## GaIn₆NAs₆ (space group Cm, monoclinic), neutral indium-on-arsenic antisite (site 3 of 6), 42-atom cell, from the pure elements
DFT-PBEsol results
formation enthalpy: 2.00 eV

## NbSe₂IBr (space group P-1, triclinic), substitutional chlorine on the iodine site, 1 in 6
r2SCANh results
calculated max. energy gap near EF: 1.793 eV
calculated electronic gap between occupied and empty levels: 1.793 eV

## Ga₃BN₂As₂ (space group P1, triclinic)
DFT-r2SCAN results
average volume per atom: 14.6 Å³/atom

## CuAu-I-type MnPt, substitutional tantalum on the manganese site, 1 in 16
DFT-PBEsol results
remark: doubtful: the run may have ended in a false, metastable or unconverged electronic or spin state
a: 2.746 Å
unit cell dimension c: 3.720 Å